Calculated properties

At the r²SCAN+U level, tetragonal Ba2CuO6W in I4/mmm, #139 (remark: with a line 95% as strong at 584 cm⁻¹) shows a strongest IR peak wavenumber of 292 1/cm.